atomic H adsorbed on Al/Ni-terminated NiAl(110) precovered with 2.4 acac per nm², 1.64 nm² cell, acac: acetylacetonate / rev-vdW-DF2 (remark: the layer rearranges into a lower form than its reference) / net charge of the adsorbed species by Bader analysis: -0.43 e / ΔWF on adsorption: -0.02 eV / largest harmonic frequency of the adsorbed species: 1100 cm^-1
WF6 adsorbed on AlN(0001) with 3/4 ML F (three F per four top Al atoms), molecular adsorbate, areal density 1.00 nm⁻² / r2SCAN+rVV10 (remark: the slab has an unscreened polarization field; a bond of the surface opens) / net charge of the adsorbed species by Bader partitioning: -0.13 e / adsorption-induced change in vacuum level, ΔE_vac: 0.17 eV
CCHCHCC adsorbed on the Al/Ru-terminated RuAl(110) surface / rev-vdW-DF2 / net charge of the adsorbed species by Bader analysis: -2.07 e / ΔΦ_ads at an area of 1.01 nm² per adsorbate: -0.23 eV / largest harmonic frequency of the adsorbed species: 3055 cm^-1
HCOO(ads) on CO-precovered Ir(111) with a CO areal density of 7.8 × 10^14 cm⁻², simulation cell of 1.03 nm² in the surface plane / rev-vdW-DF2 / net charge of the adsorbed species by Bader analysis: -0.48 e / ΔWF on adsorption: -0.30 eV / largest harmonic frequency of the adsorbed species: 2977 cm^-1
Al(CH3)2BrCl/D0_23-ZrAl3(110) (Al-terminated) / rev-vdW-DF2 / net charge of the adsorbed species by Bader analysis: -0.91 e / ΔΦ_ads at an area of 1.47 nm² per adsorbate: 0.16 eV / largest harmonic frequency of the adsorbed species: 3016 cm^-1
SiBr2N(CH3)2 adsorbed on the TiSi2 (131) facet terminated by silicon and titanium (C54 structure, a axis shortest, c axis longest) / rev-vdW-DF2 (remark: a bond is so stretched that an adsorbate may be little more than its pieces; some starts fell apart, so it may be short-lived) / net charge of the adsorbed species by Bader analysis: -0.77 e / ΔΦ_ads at an area of 1.11 nm² per adsorbate: -0.17 eV / largest harmonic frequency of the adsorbed species: 3052 cm^-1
ZrCl4 adsorbed on fluorinated MgO(111), with 13.1 bridging F per nm², coverage 1.09 per nm², intact / r2SCAN+rVV10 / net charge of the adsorbed species by Bader partitioning: 0.03 e / adsorption-induced change in vacuum level, ΔE_vac: 0.07 eV
COOH adsorbed on Mo(110) precovered with 3.6 PF3 per nm², 1.12 nm² cell / rev-vdW-DF2 / net charge of the adsorbed species by Bader analysis: -0.72 e / ΔWF on adsorption: 0.17 eV / largest harmonic frequency of the adsorbed species: 3501 cm^-1
SiH3SiH2 adsorbed on Si-terminated NbSi2(10-12) precovered with 6.5 Br per nm², simulation cell of 1.53 nm² in the surface plane / rev-vdW-DF2 (remark: the surface itself rearranges; the layer rearranges into a higher form than its reference, and a lower one may exist; an adsorbed state may be short-lived) / net charge of the adsorbed species by Bader analysis: -0.36 e / ΔWF on adsorption: 0.04 eV / largest harmonic frequency of the adsorbed species: 2211 cm^-1
Ni(PF3) on the Ni-terminated (100) surface of δ-Ni2Si (axes b < a < c) bearing 8.6 SiCl species per nm², simulation cell of 1.05 nm² in the surface plane / rev-vdW-DF2 (remark: the layer rearranges into a higher form than its reference, and a lower one may exist; the layer has a lower arrangement that the search missed) / net charge of the adsorbed species by Bader analysis: 0.05 e / ΔWF on adsorption: 0.04 eV / largest harmonic frequency of the adsorbed species: 855 cm^-1
CH3CHI adsorbed on Rh(111) already carrying 9.9 F adatoms per square nanometre, simulation cell of 1.01 nm² in the surface plane / rev-vdW-DF2 (remark: an adsorbed state may be short-lived) / net charge of the adsorbed species by Bader analysis: 0.57 e / ΔWF on adsorption: -1.26 eV / largest harmonic frequency of the adsorbed species: 3069 cm^-1
Si3H8(ads) on CoSi(100) (Co/Si-terminated, precovered with Cp at 1.9 × 10¹⁴ cm⁻²), simulation cell of 1.56 nm² in the surface plane / rev-vdW-DF2 (remark: an adsorbate has partly split; an adsorbed state may be short-lived; it may split as it lands) / net charge of the adsorbed species by Bader analysis: -0.13 e / ΔWF on adsorption: 0.12 eV / largest harmonic frequency of the adsorbed species: 2117 cm^-1
Si2H6 adsorbate on the Si-terminated (011) surface of IrSi (axis setting b < a < c) precovered with 8.9 Cl atoms per nm², simulation cell of 1.57 nm² in the surface plane / rev-vdW-DF2 / net charge of the adsorbed species by Bader analysis: 0.02 e / ΔWF on adsorption: 0.01 eV / largest harmonic frequency of the adsorbed species: 2163 cm^-1
GaEt3 adsorbed on W(110), with half a layer of O in threefold hollows (2×1), molecular adsorbate, areal density 0.88 nm⁻² / r2SCAN+rVV10 / net charge of the adsorbed species by Bader partitioning: 0.00 e / adsorbate-induced work-function shift, Δφ: -0.29 eV
H* on Cl-precovered, Al/Rh-terminated RhAl(110) (6.9 Cl/nm²), simulation cell of 1.01 nm² in the surface plane / rev-vdW-DF2 / net charge of the adsorbed species by Bader analysis: -0.32 e / ΔWF on adsorption: 0.01 eV / largest harmonic frequency of the adsorbed species: 1109 cm^-1
N2H4(ads) on CO-precovered Ru(0001) with a CO areal density of 9.8 × 10^14 cm⁻², simulation cell of 1.02 nm² in the surface plane / rev-vdW-DF2 / net charge of the adsorbed species by Bader analysis: 0.35 e / ΔWF on adsorption: -0.72 eV / largest harmonic frequency of the adsorbed species: 3331 cm^-1